Task: estimate the hybrid DFT (HSE06) result for PdF4 [I41md].
Answer: lattice constant a 6.586 Å, c 6.006 Å, crystal density 4.651 g/cm3, mean nearest-neighbour distance 1.870 Å and average distance d$_{avg}$ from Pd to the 6 nearest atoms 1.931 Å

Q: What does DFT (r2SCAN) give for LaZnAl [Imm2]?
A: The lattice constant a is 4.675 Å, the unit-cell edge length b is 7.764 Å and the c is 7.609 Å.

Task: estimate the DFT (r2SCAN) result for the $\mathrm{Sb_{Ge}}$ defect in ZrNiGe half-Heusler (1 out of 8).
Answer: lattice constant a 5.889 Å, ⟨d⟩ from the doped site to its 4 NNs 2.582 Å and volume change per atom 1.692 %

Task: estimate the DFT (PBEsol) result for KGa$_3$ [No. 22].
Answer: lattice constant a 8.812 Å, unit-cell edge length b 8.813 Å and c 14.62 Å

Task: estimate the DFT (r2SCAN) result for Ge substituting for Te in CuAlTe2 [I-42d] (1 in 16).
Answer: lattice constant a 6.007 Å, c 12.00 Å, ⟨d⟩ from the doped site to its 4 NNs 2.443 Å and volume change per atom -1.222 %

Task: estimate the DFT (r2SCAN) result for the $\mathrm{Zr_{Nb}}$ defect in monoclinic double perovskite Sr$_2$InNbO$_6$ (1 out of 4).
Answer: lattice constant a 5.754 Å, unit-cell edge length b 5.795 Å, c 9.974 Å, ⟨d⟩ from the doped site to its 6 NNs 2.079 Å and volume change per atom 1.210 %

Q: What does DFT (r2SCAN) give for CrPt$_5$ [No. 65]?
A: The lattice constant a is 3.890 Å, the unit-cell edge length b is 11.77 Å, the c is 3.927 Å, the crystal density is 18.99 g/cm3, the mean nearest-neighbour distance is 2.725 Å and the minimum atomic pair distance r$_{min}$ is 2.708 Å.

Q: What does DFT (r2SCAN) give for the $\mathrm{Ga_{Ge}}$ defect in Ag$_2$ZnGeTe$_4$ [No. 82] (1 out of 4)?
A: The lattice constant a is 6.318 Å, the c is 12.20 Å, the ⟨d⟩ from the doped site to its 4 NNs is 2.630 Å and the volume change per atom is -0.351 %.

Q: What does DFT (r2SCAN) give for Rb$_6$Ag$_3$Cr$_3$SeCl$_{17}$ [No. 1] (remark: doubtful)?
A: The lattice constant a is 7.096 Å, the unit-cell edge length b is 7.161 Å and the c is 17.59 Å.

Q: What does DFT (r2SCAN) give for YAlO3 [Pnma]?
A: The lattice constant a is 5.326 Å, the unit-cell edge length b is 7.378 Å and the c is 5.180 Å.
As measured, it has a = 3.68 Å (perovskite, cubic or pseudocubic cell, on the paper's own axes).

Task: estimate the DFT (r2SCAN) result for the $\mathrm{Ge_{P}}$ defect in Ga$_3$AlP$_2$Sb$_2$ [No. 5] (1 out of 8).
Answer: lattice constant a 13.01 Å, unit-cell edge length b 5.797 Å, c 5.796 Å, ⟨d⟩ from the doped site to its 4 NNs 2.450 Å and volume change per atom 0.850 %

Q: What does DFT (r2SCAN) give for In substituting for Cd (site 1 of 2) in Cd3ZnTe4 [P-4m2] (1 in 12)?
A: The lattice constant a is 4.561 Å, the c is 13.04 Å, the ⟨d⟩ from the doped site to its 4 NNs is 2.938 Å and the volume change per atom is 1.230 %.